formula  space group  system  functional  remark  result
chalcopyrite InGaP2  -  ε_biax = +1.5% in the (001) plane  PET-OMAD-S (machine-learned potential)  -  ΔE vs. the undeformed cell 3.005 meV per atom; mean in-plane stress σ_∥ (positive = tensile) 1.385 GPa
intermetallic MnFe2Pd2Ni7  Pmm2, No. 25  +0.8% uniaxial strain parallel to [010]  SevenNet-l3i5 (machine-learned potential)  -  ΔE vs. the undeformed cell 0.320 meV per atom; axial stress under uniaxial loading (tensile positive) 1.068 GPa
CoB (cobalt monoboride)  Cmcm, No. 63  ε = +2.4% along [100], all other strain components zero  PET-OMat-S (machine-learned potential)  -  ΔE vs. the undeformed cell 5.201 meV per atom; axial stress under uniaxial loading (tensile positive) 8.779 GPa
SnGeSeTe  Pmm2, No. 25  +1.5% (001) biaxial strain, out-of-plane dimension fixed  PBEsol  -  ΔE vs. the undeformed cell 4.186 meV per atom; mean in-plane stress σ_∥ (positive = tensile) 1.694 GPa
MgPb2TeO6  Fm-3m, No. 225  +1.5% (001) biaxial strain, out-of-plane dimension fixed  PBEsol  -  ΔE vs. the undeformed cell 5.273 meV per atom; mean in-plane stress σ_∥ (positive = tensile) 4.228 GPa
CrSBr (chromium sulfur bromide)  -  nanosheet, uniaxial strain of +2.4% in the sheet plane, transverse to the shortest primitive vector, no Poisson relaxation  PET-OMat-S (machine-learned potential)  -  ΔE vs. the undeformed cell 4.657 meV per atom; uniaxial stress (tension positive) 2.107 N/m
magnesium zinc oxide (Mg2ZnO3)  P-3m1, No. 164  -1% uniaxial strain parallel to [0001]  PBEsol+D3(BJ)  -  ΔE vs. the undeformed cell 0.868 meV per atom; axial stress under uniaxial loading (tensile positive) -3.019 GPa
PtNi5Ge2Si4  Pm, No. 6  ε_biax = -1.5% in the (010) plane  PBEsol  doubtful  ΔE vs. the undeformed cell 3.888 meV per atom
wurtzite gallium(III) phosphide  -  strained +1.8% in shear between [0001] and [11-20]  SevenNet-l3i5 (machine-learned potential)  -  ΔE vs. the undeformed cell 0.692 meV per atom; shear stress 0.589 GPa
gallium aluminum arsenide (Ga7AlAs8)  Cm, No. 8  ε_biax = -2% in the (100) plane  PBE  doubtful  ΔE vs. the undeformed cell 9.283 meV per atom
tungsten molybdenum telluride (WMoTe4)  -  nanosheet, uniaxial strain ε_xx = +6%, x ∥ shortest lattice vector  Stillinger-Weber (force field)  -  ΔE vs. the undeformed cell 31.38 meV per atom; uniaxial stress (tension positive) 4.399 N/m
Ge4Si  Imma, No. 74  ε_biax = -1.5% in the (001) plane  PET-OMat-S (machine-learned potential)  -  ΔE vs. the undeformed cell 3.971 meV per atom; mean in-plane stress σ_∥ (positive = tensile) -1.881 GPa
TiSiC2  P3m1, No. 156  ε_biax = +0.8% in the (0001) plane  PET-OMAD-S (machine-learned potential)  -  ΔE vs. the undeformed cell 1.615 meV per atom; mean in-plane stress σ_∥ (positive = tensile) 2.714 GPa
lanthanum palladium antimonide (LaPd2Sb2)  P4/nmm, No. 129  ε_biax = +0.5% in the (100) plane  MACE-MPA-0 (machine-learned potential)  -  ΔE vs. the undeformed cell 0.382 meV per atom; mean in-plane stress σ_∥ (positive = tensile) 0.515 GPa
TaMo3S5Se3  P3m1, No. 156  +3% (0001) biaxial strain, out-of-plane dimension fixed  r2SCAN+D3(BJ)  -  ΔE vs. the undeformed cell 26.21 meV per atom; mean in-plane stress σ_∥ (positive = tensile) 7.085 GPa
titanium molybdenum germanide (TiMoGe2)  P-6m2, No. 187  ε_biax = +2.4% in the (0001) plane  SevenNet-l3i5 (machine-learned potential)  -  ΔE vs. the undeformed cell 7.033 meV per atom; mean in-plane stress σ_∥ (positive = tensile) 2.621 GPa
SnSiO4  P21  +0.8% biaxial strain in the (100) plane  PBE  -  ΔE vs. the undeformed cell 0.196 meV per atom; mean in-plane stress σ_∥ (positive = tensile) 0.334 GPa
Co3NiSi8  C2/m  +1.6% biaxial strain in the (100) plane  PET-OMat-S (machine-learned potential)  -  ΔE vs. the undeformed cell 5.198 meV per atom; mean in-plane stress σ_∥ (positive = tensile) 3.897 GPa
B3PAs2  Imm2, No. 44  ε_biax = +2.4% in the (100) plane  PBEsol+D3(BJ)  -  ΔE vs. the undeformed cell 17.04 meV per atom; mean in-plane stress σ_∥ (positive = tensile) 8.788 GPa
Pb7SSe3Te3  Cm  +1.5% shear strain between [100] and [010]  r2SCAN  doubtful: the cells may differ in a second way, such as a distortion that only some of them made, so their differences needn't come from the stated change  ΔE vs. the undeformed cell -2.236 meV per atom; shear stress 0.193 GPa
hafnium zirconium oxide (HfZr3O8)  Amm2, No. 38  ε_biax = +1.5% in the (010) plane  PET-OMat-S (machine-learned potential)  -  ΔE vs. the undeformed cell 3.922 meV per atom; mean in-plane stress σ_∥ (positive = tensile) 3.493 GPa
rutile ruthenium(IV) oxide  -  ε_biax = +2.4% in the (001) plane  GFN1-xTB (tight binding)  -  ΔE vs. the undeformed cell 11.50 meV per atom; mean in-plane stress σ_∥ (positive = tensile) 6.147 GPa
GeSb2Se2Te2  -  sheet, +1% uniaxial strain in its plane, at right angles to a shortest lattice vector  rVV10  -  ΔE vs. the undeformed cell 0.503 meV per atom; uniaxial stress (tension positive) 0.746 N/m
In2Ga2N3As  Pmm2, No. 25  ε_biax = +1.5% in the (100) plane  MACE-MPA-0 (machine-learned potential)  -  ΔE vs. the undeformed cell 3.678 meV per atom; mean in-plane stress σ_∥ (positive = tensile) 2.394 GPa